Task: estimate the a dielectric-dependent hybrid + SOC result for β-Ga1.25Al0.75O3/β-AlGa0.75In0.25O3 (substrate: β-Ga1.25Al0.75O3(001)) (remark: this method failed a lab check: barrier for holes).
Answer: hole barrier from β-Ga1.25Al0.75O3 into β-AlGa0.75In0.25O3 0.0526 eV

Q: What does a dielectric-dependent hybrid + SOC give for β-Ga1.75Al0.25O3/β-Al0.5In0.25Ga1.25O3 (substrate: β-Ga1.75Al0.25O3(001)) (remark: this method failed a lab check: barrier for holes)?
A: The hole barrier from β-Ga1.75Al0.25O3 into β-Al0.5In0.25Ga1.25O3 is -0.0758 eV.

Q: What does a dielectric-dependent hybrid + SOC give for PbTi0.5Sn0.5O3/KNbO3 (substrate: PbTi0.5Sn0.5O3(001))?
A: The hole barrier from PbTi0.5Sn0.5O3 into KNbO3 is 0.638 eV, the theoretical energy gap of PbTi0.5Sn0.5O3 is 3.30 eV and the theoretical energy gap of KNbO<sub>3</sub> is 2.88 eV.

Task: estimate the a dielectric-dependent hybrid + SOC result for BaTiO3/Ba0.5Pb0.5TiO3 on Ba0.5Pb0.5Sn0.25Ti0.75O3(001).
Answer: hole barrier from BaTiO<sub>3</sub> into Ba<sub>0.5</sub>Pb<sub>0.5</sub>TiO<sub>3</sub> -0.606 eV, theoretical energy gap of BaTiO<sub>3</sub> 3.18 eV and theoretical energy gap of Ba<sub>0.5</sub>Pb<sub>0.5</sub>TiO<sub>3</sub> 2.59 eV

Task: estimate the HSE06 + SOC result for AlSb/Hg<sub>0.0625</sub>Zn<sub>0.8125</sub>Mg<sub>0.125</sub>Te (substrate: AlSb(110)).
Answer: hole barrier from AlSb into Hg<sub>0.0625</sub>Zn<sub>0.8125</sub>Mg<sub>0.125</sub>Te 0.469 eV, theoretical energy gap of AlSb 1.54 eV and theoretical energy gap of Hg<sub>0.0625</sub>Zn<sub>0.8125</sub>Mg<sub>0.125</sub>Te 1.82 eV

Q: What does HSE06 + SOC give for Ga<sub>0.8125</sub>Al<sub>0.1875</sub>N/Ga<sub>0.1875</sub>Al<sub>0.8125</sub>N (substrate: AlN(0001)) (remark: this method failed a lab check: barrier for holes)?
A: The hole barrier from Ga0.8125Al0.1875N into Ga0.1875Al0.8125N is 0.646 eV.

Task: estimate the a dielectric-dependent hybrid + SOC result for β-Ga0.75Al1.25O3/β-AlGaO3 (substrate: β-Ga0.75Al1.25O3(−201)) (remark: this method failed a lab check: barrier for holes).
Answer: hole barrier from β-Ga0.75Al1.25O3 into β-AlGaO3 -0.0986 eV

Q: What does a dielectric-dependent hybrid + SOC give for Ca<sub>0.5</sub>Pb<sub>0.5</sub>Zr<sub>0.75</sub>Hf<sub>0.25</sub>O<sub>3</sub>/SrGe<sub>0.25</sub>Ti<sub>0.75</sub>O<sub>3</sub> (substrate: Ba<sub>0.5</sub>Pb<sub>0.5</sub>TiO<sub>3</sub>(001))?
A: The hole barrier from Ca0.5Pb0.5Zr0.75Hf0.25O3 into SrGe0.25Ti0.75O3 is 0.805 eV, the theoretical energy gap of Ca<sub>0.5</sub>Pb<sub>0.5</sub>Zr<sub>0.75</sub>Hf<sub>0.25</sub>O<sub>3</sub> is 4.37 eV and the theoretical energy gap of SrGe0.25Ti0.75O3 is 3.48 eV.

Q: What does a dielectric-dependent hybrid + SOC give for β-Ga<sub>2</sub>O<sub>3</sub>/β-Al<sub>0.75</sub>In<sub>0.5</sub>Ga<sub>0.75</sub>O<sub>3</sub> (substrate: β-Ga<sub>2</sub>O<sub>3</sub>(010)) (remark: this method failed a lab check: barrier for holes)?
A: The hole barrier from β-Ga<sub>2</sub>O<sub>3</sub> into β-Al<sub>0.75</sub>In<sub>0.5</sub>Ga<sub>0.75</sub>O<sub>3</sub> is -0.0537 eV.

Task: estimate the HSE06 + SOC result for Cd<sub>0.3125</sub>Mg<sub>0.6875</sub>S<sub>0.8125</sub>Se<sub>0.1875</sub>/Ga<sub>0.75</sub>In<sub>0.25</sub>P (substrate: GaAs(110)).
Answer: hole barrier from Cd0.3125Mg0.6875S0.8125Se0.1875 into Ga0.75In0.25P -1.40 eV, theoretical energy gap of Cd<sub>0.3125</sub>Mg<sub>0.6875</sub>S<sub>0.8125</sub>Se<sub>0.1875</sub> 3.24 eV and theoretical energy gap of Ga0.75In0.25P 1.90 eV

Q: What does HSE06 + SOC give for Ga<sub>0.1875</sub>Al<sub>0.8125</sub>N/GaN (substrate: GaN(0001)) (remark: this method failed a lab check: barrier for holes)?
A: The hole barrier from Ga0.1875Al0.8125N into GaN is -0.427 eV.

Task: estimate the HSE06 + SOC result for Ga<sub>0.375</sub>Al<sub>0.625</sub>N/Ga<sub>0.5</sub>Al<sub>0.5</sub>N (substrate: GaN(0001)) (remark: this method failed a lab check: barrier for holes).
Answer: hole barrier from Ga0.375Al0.625N into Ga0.5Al0.5N -0.0195 eV

Q: What does a dielectric-dependent hybrid + SOC give for LaScO<sub>3</sub>/Y<sub>0.5</sub>La<sub>0.5</sub>ScO<sub>3</sub> (substrate: LaScO<sub>3</sub>(001))?
A: The hole barrier from LaScO3 into Y0.5La0.5ScO3 is -0.0324 eV, the theoretical energy gap of LaScO<sub>3</sub> is 6.17 eV and the theoretical energy gap of Y0.5La0.5ScO3 is 6.18 eV.

Q: What does a dielectric-dependent hybrid + SOC give for BaTi<sub>0.25</sub>Hf<sub>0.75</sub>O<sub>3</sub>/BaSnO<sub>3</sub> (substrate: BaSn<sub>0.75</sub>Ge<sub>0.25</sub>O<sub>3</sub>(001))?
A: The hole barrier from BaTi0.25Hf0.75O3 into BaSnO3 is 0.271 eV, the theoretical energy gap of BaTi0.25Hf0.75O3 is 4.50 eV and the theoretical energy gap of BaSnO<sub>3</sub> is 3.30 eV.

Q: What does a dielectric-dependent hybrid + SOC give for Sr<sub>0.5</sub>Ca<sub>0.5</sub>Zr<sub>0.75</sub>Hf<sub>0.25</sub>O<sub>3</sub>/PbTiO<sub>3</sub> (substrate: YSc<sub>0.25</sub>In<sub>0.75</sub>O<sub>3</sub>(001))?
A: The hole barrier from Sr<sub>0.5</sub>Ca<sub>0.5</sub>Zr<sub>0.75</sub>Hf<sub>0.25</sub>O<sub>3</sub> into PbTiO<sub>3</sub> is -1.58 eV, the theoretical energy gap of Sr<sub>0.5</sub>Ca<sub>0.5</sub>Zr<sub>0.75</sub>Hf<sub>0.25</sub>O<sub>3</sub> is 6.06 eV and the theoretical energy gap of PbTiO<sub>3</sub> is 2.36 eV.

Q: What does HSE06 + SOC give for ZnO/Zn<sub>0.625</sub>Mg<sub>0.375</sub>O (substrate: ZnO(10−10)) (remark: this method failed a lab check: barrier for holes)?
A: The hole barrier from ZnO into Zn0.625Mg0.375O is 0.351 eV.

Task: estimate the a dielectric-dependent hybrid + SOC result for β-AlGa<sub>0.75</sub>In<sub>0.25</sub>O<sub>3</sub>/β-Ga<sub>1.5</sub>Al<sub>0.5</sub>O<sub>3</sub> (substrate: β-Al<sub>0.75</sub>Ga<sub>1.25</sub>O<sub>3</sub>(−201)) (remark: this method failed a lab check: barrier for holes).
Answer: hole barrier from β-AlGa0.75In0.25O3 into β-Ga1.5Al0.5O3 0.0348 eV

Task: estimate the a dielectric-dependent hybrid + SOC result for BaSnO3/SrZr0.5Sn0.5O3 on BaSnO3(001).
Answer: hole barrier from BaSnO<sub>3</sub> into SrZr<sub>0.5</sub>Sn<sub>0.5</sub>O<sub>3</sub> 0.0698 eV, theoretical energy gap of BaSnO<sub>3</sub> 3.03 eV and theoretical energy gap of SrZr<sub>0.5</sub>Sn<sub>0.5</sub>O<sub>3</sub> 6.46 eV

Task: estimate the a dielectric-dependent hybrid + SOC result for AgTaO3/Pb0.5Ba0.5TiO3 (substrate: Pb0.5Ba0.5TiO3(001)).
Answer: hole barrier from AgTaO3 into Pb0.5Ba0.5TiO3 -0.384 eV, theoretical energy gap of AgTaO<sub>3</sub> 3.28 eV and theoretical energy gap of Pb0.5Ba0.5TiO3 2.55 eV

Task: estimate the a dielectric-dependent hybrid + SOC result for β-Al<sub>0.25</sub>In<sub>0.5</sub>Ga<sub>1.25</sub>O<sub>3</sub>/β-Ga<sub>1.75</sub>In<sub>0.25</sub>O<sub>3</sub> (substrate: β-Al<sub>0.25</sub>In<sub>0.5</sub>Ga<sub>1.25</sub>O<sub>3</sub>(010)) (remark: this method failed a lab check: barrier for holes).
Answer: hole barrier from β-Al0.25In0.5Ga1.25O3 into β-Ga1.75In0.25O3 0.103 eV

Task: estimate the a dielectric-dependent hybrid + SOC result for β-Ga1.75Al0.25O3/β-Ga1.25Al0.75O3 (substrate: β-Ga1.75Al0.25O3(−201)) (remark: this method failed a lab check: barrier for holes).
Answer: hole barrier from β-Ga1.75Al0.25O3 into β-Ga1.25Al0.75O3 0.104 eV

Q: What does HSE06 + SOC give for Ga<sub>0.75</sub>Al<sub>0.25</sub>N/Ga<sub>0.875</sub>Al<sub>0.125</sub>N (substrate: GaN(10−10)) (remark: this method failed a lab check: barrier for holes)?
A: The hole barrier from Ga0.75Al0.25N into Ga0.875Al0.125N is -0.0586 eV.

Task: estimate the HSE06 + SOC result for GaN/In<sub>0.1875</sub>Al<sub>0.1875</sub>Ga<sub>0.625</sub>N (substrate: GaN(10−10)) (remark: this method failed a lab check: barrier for holes).
Answer: hole barrier from GaN into In<sub>0.1875</sub>Al<sub>0.1875</sub>Ga<sub>0.625</sub>N 0.00593 eV

Task: estimate the HSE06 + SOC result for GaAs/MgS0.6875Se0.3125 on GaAs(110).
Answer: hole barrier from GaAs into MgS<sub>0.6875</sub>Se<sub>0.3125</sub> 2.24 eV, theoretical energy gap of GaAs 1.30 eV and theoretical energy gap of MgS<sub>0.6875</sub>Se<sub>0.3125</sub> 3.99 eV

Task: estimate the HSE06 + SOC result for Si0.09375Ge0.8125Sn0.09375/GaAs on GaAs(110).
Answer: hole barrier from Si<sub>0.09375</sub>Ge<sub>0.8125</sub>Sn<sub>0.09375</sub> into GaAs 0.703 eV, theoretical energy gap of Si<sub>0.09375</sub>Ge<sub>0.8125</sub>Sn<sub>0.09375</sub> 0.507 eV and theoretical energy gap of GaAs 1.30 eV

Q: What does a dielectric-dependent hybrid + SOC give for KTa0.25Nb0.75O3/Ba0.5Ca0.5Zr0.25Hf0.75O3 on SrZr0.75Sn0.25O3(001)?
A: The hole barrier from KTa<sub>0.25</sub>Nb<sub>0.75</sub>O<sub>3</sub> into Ba<sub>0.5</sub>Ca<sub>0.5</sub>Zr<sub>0.25</sub>Hf<sub>0.75</sub>O<sub>3</sub> is 0.602 eV, the theoretical energy gap of KTa<sub>0.25</sub>Nb<sub>0.75</sub>O<sub>3</sub> is 2.83 eV and the theoretical energy gap of Ba<sub>0.5</sub>Ca<sub>0.5</sub>Zr<sub>0.25</sub>Hf<sub>0.75</sub>O<sub>3</sub> is 5.91 eV.

Task: estimate the HSE06 + SOC result for In<sub>0.3125</sub>Ga<sub>0.6875</sub>As<sub>0.3125</sub>Sb<sub>0.6875</sub>/Al<sub>0.0625</sub>Ga<sub>0.9375</sub>As<sub>0.125</sub>Sb<sub>0.875</sub> (substrate: InAs(001)).
Answer: hole barrier from In<sub>0.3125</sub>Ga<sub>0.6875</sub>As<sub>0.3125</sub>Sb<sub>0.6875</sub> into Al<sub>0.0625</sub>Ga<sub>0.9375</sub>As<sub>0.125</sub>Sb<sub>0.875</sub> -0.0394 eV and theoretical energy gap of Al<sub>0.0625</sub>Ga<sub>0.9375</sub>As<sub>0.125</sub>Sb<sub>0.875</sub> 0.565 eV

Q: What does a dielectric-dependent hybrid + SOC give for β-Ga1.5Al0.5O3/β-Ga1.25Al0.75O3 (substrate: β-Ga1.5Al0.5O3(−201)) (remark: this method failed a lab check: barrier for holes)?
A: The hole barrier from β-Ga1.5Al0.5O3 into β-Ga1.25Al0.75O3 is 0.0891 eV.

Q: What does a dielectric-dependent hybrid + SOC give for SrTi0.75Ge0.25O3/KTa0.75Nb0.25O3 on SrTiO3(001)?
A: The hole barrier from SrTi<sub>0.75</sub>Ge<sub>0.25</sub>O<sub>3</sub> into KTa<sub>0.75</sub>Nb<sub>0.25</sub>O<sub>3</sub> is 0.354 eV, the theoretical energy gap of SrTi<sub>0.75</sub>Ge<sub>0.25</sub>O<sub>3</sub> is 3.57 eV and the theoretical energy gap of KTa<sub>0.75</sub>Nb<sub>0.25</sub>O<sub>3</sub> is 3.55 eV.

Q: What does HSE06 + SOC give for AlN/GaN on Al0.6875Ga0.3125N(0001) (remark: this method failed a lab check: barrier for holes)?
A: The hole barrier from AlN into GaN is -0.771 eV.
Measurements on the interface of AlN with GaN (wurtzite) find a valence band offset of 0.6 eV (GaN's edge is the higher, nanostructure, nonpolar sidewall of thick nanorod heterostructure, polarisation-free, cross-sectional scanning photoelectron microscopy).

Task: estimate the a dielectric-dependent hybrid + SOC result for La0.5Bi0.5ScO3/LaScO3 on La0.5Bi0.5ScO3(001).
Answer: hole barrier from La<sub>0.5</sub>Bi<sub>0.5</sub>ScO<sub>3</sub> into LaScO<sub>3</sub> 0.763 eV, theoretical energy gap of La<sub>0.5</sub>Bi<sub>0.5</sub>ScO<sub>3</sub> 3.84 eV and theoretical energy gap of LaScO<sub>3</sub> 6.18 eV

Q: What does HSE06 + SOC give for Ga<sub>0.875</sub>Al<sub>0.125</sub>N/GaN (substrate: GaN(0001)) (remark: this method failed a lab check: barrier for holes)?
A: The hole barrier from Ga0.875Al0.125N into GaN is -0.116 eV.